Simulation summary

Compound, Symmetry, System, Functional, Remark, Result
C₆Hf₅Nb, C2/m, -, r2SCAN, -, computed electronic band gap 0.00 eV
HfMoN2, P-6m2, "(11-20) surface, 7.3 Å film", PBE, -, work function φ 4.09 eV
BaPbF2ClI, Pm, -, WC, doubtful: it includes the strain energy of another functional's geometry, formation energy from the elements -2.39 eV per atom
CaNi₂Si₂, I4/mmm, "(1 0 0)-oriented surface, thickness t = 4.0 Å", PBE, -, average nearest-neighbor distance 2.380 Å; separation of the film's two opposite outermost atomic planes 2.268 Å; minimum atomic pair distance r_min 2.274 Å
As₂CaPd₂, -, "(100) thin film, around 9 Å in thickness, indices relative to the ordered structure's axes, outermost As exchanged for Si", WC, -, computed electronic band gap 0.00 eV
GeHfO₈TiZr, P2, -, revTPSS, doubtful: it includes the strain energy of another functional's geometry, mixing enthalpy with respect to P2 Hf₂ZrTiO₈ and P2 Ge₂ZrTiO₈ 8.251 meV atom⁻¹
B2 nickel monoaluminide, Pm-3m, "(1 1 0)-oriented surface, thickness t = 10.1 Å", PBEsol, -, E_surf 1.82 J m⁻²
titanium orthosilicate, Imm2, "(1 1 0)-oriented surface, thickness t = 4.9 Å", PET-OMAD-S+D3(BJ) (machine-learned potential), -, E_surf 1.34 J m⁻²